one Cl atom replacing one O atom in a-InGaZnO₄, charge +1, as a chloride ion, with Cl bonded to Ga at 2.35 Å, Zn at 2.47 Å, In at 2.63 Å; DFT (r2SCAN) (remark: a learned potential made the glass); highest defect-mode frequency in the harmonic, fixed-host approximation 272 cm⁻¹; net charge on that Cl (Bader partitioning) -0.67 e